Computed values

When neutral interstitial O (O_i) in Cu2IrMg [P4/mmm] (32-site supercell, all Δμ = 0 relative to the elemental phases) is calculated with MS1 (remark: doubtful: it includes the strain energy of another functional's geometry), the defect formation enthalpy ΔHf is -0.18 eV.

We ran MACE-MPA-0 (machine-learned potential) on a neutral Zr vacancy in Zr2Zn3 [P4/mbm] (30-atom cell, Zr-rich) and found that its defect formation enthalpy ΔHf is 2.50 eV.